First-principles data

Formula  Case  Theory  Total spin population on the Be atoms [electrons]  Total spin population on the C atoms [electrons]  Total spin population on the S atoms [electrons]  Total spin population on the Si atoms [electrons]
4H-SiC  Be(Si)-S(C) complex, polytype: 4H, defect charge: +1, total spin: 1/2, Si site: hexagonal, C site: quasi-cubic, approx. defect point group: C1  PBEsol on HSE06 geometries  0.04  0.86  0.02  0.08